Relaxed structures from a DFT study of these cases:
- bulk tetragonal (P4mm) BaTiO3; stress-free
- bulk fcc Pt; stress-free
- a shorted capacitor of tetragonal (P4mm) BaTiO3 (001) between Pt(001) electrodes; 17 cation planes thick, ending in TiO2, fcc Pt strained to fit the film, abrupt single-domain model

They can include metastable forms, forms that only their symmetry keeps from distorting, and reference structures, such as a clean host or a free molecule. Many lattices were held, and may come from another functional. Learned potentials proposed many of the starting structures, and made any amorphous part.

A periodic stack of film and electrode (8 Ba, 1 Hf, 26 O, 10 Pt and 8 Ti atoms), relaxed in r2SCAN+rVV10 with its third lattice vector free:
53
Lattice="3.9652 0 0 0 3.9652 0 0 0 44.8228" pbc="T T T"
O 1.983 0 1.938
O 0 1.983 1.938
Ti 1.983 1.983 2.084
O 1.983 1.983 3.916
Ba 0 0 4.051
O 1.983 0 6.003
O 0 1.983 6.003
Ti 1.983 1.983 6.15
O 1.983 1.983 7.98
Ba 0 0 8.113
O 1.983 0 10.064
O 0 1.983 10.064
Ti 1.983 1.983 10.211
O 1.983 1.983 12.042
Ba 0 0 12.177
O 1.983 0 14.13
O 0 1.983 14.13
Ti 1.983 1.983 14.278
O 1.983 1.983 16.109
Ba 0 0 16.242
O 1.983 0 18.195
O 0 1.983 18.195
Ti 1.983 1.983 18.343
O 1.983 1.983 20.174
Ba 0 0 20.307
O 1.983 0 22.258
O 0 1.983 22.258
Ti 1.983 1.983 22.405
O 1.983 1.983 24.236
Ba 0 0 24.37
O 1.983 0 26.321
O 0 1.983 26.321
Ti 1.983 1.983 26.473
O 1.983 1.983 28.309
Ba 0 0 28.424
O 1.983 0 30.3
O 0 1.983 30.3
Hf 1.983 1.983 30.642
Pt 1.983 0 32.799
Pt 0 1.983 32.799
Pt 0 0 34.784
Pt 1.983 1.983 34.789
Pt 1.983 0 36.72
Pt 0 1.983 36.72
Pt 0 0 38.655
Pt 1.983 1.983 38.667
Pt 1.983 0 40.659
Pt 0 1.983 40.659
O 1.983 0 42.767
O 0 1.983 42.767
Ti 1.983 1.983 42.825
O 1.983 1.983 44.673
Ba 0 0 44.814

A periodic stack of film and electrode (8 Ba, 1 Hf, 26 O, 10 Pt and 8 Ti atoms), relaxed in r2SCAN+rVV10 with its third lattice vector free:
53
Lattice="3.9652 0 0 0 3.9652 0 0 0 44.8295" pbc="T T T"
O 1.983 1.983 0.049
Ti 1.983 1.983 1.884
O 1.983 0 2.037
O 0 1.983 2.037
Ba 0 0 3.986
O 1.983 1.983 4.119
Ti 1.983 1.983 5.949
O 1.983 0 6.098
O 0 1.983 6.098
Ba 0 0 8.051
O 1.983 1.983 8.186
Ti 1.983 1.983 10.016
O 1.983 0 10.164
O 0 1.983 10.164
Ba 0 0 12.119
O 1.983 1.983 12.255
Ti 1.983 1.983 14.085
O 1.983 0 14.233
O 0 1.983 14.233
Ba 0 0 16.186
O 1.983 1.983 16.321
Ti 1.983 1.983 18.152
O 1.983 0 18.3
O 0 1.983 18.3
Ba 0 0 20.255
O 1.983 1.983 20.39
Ti 1.983 1.983 22.221
O 1.983 0 22.369
O 0 1.983 22.369
Ba 0 0 24.323
O 1.983 1.983 24.46
Ti 1.983 1.983 26.292
O 1.983 0 26.438
O 0 1.983 26.438
Ba 0 0 28.384
O 1.983 1.983 28.524
O 1.983 0 30.432
O 0 1.983 30.432
Ti 1.983 1.983 30.371
Pt 1.983 0 32.542
Pt 0 1.983 32.542
Pt 0 0 34.543
Pt 1.983 1.983 34.533
Pt 1.983 0 36.475
Pt 0 1.983 36.475
Pt 0 0 38.41
Pt 1.983 1.983 38.404
Pt 1.983 0 40.394
Pt 0 1.983 40.394
Hf 1.983 1.983 42.548
O 1.983 0 42.89
O 0 1.983 42.89
Ba 0 0 44.765
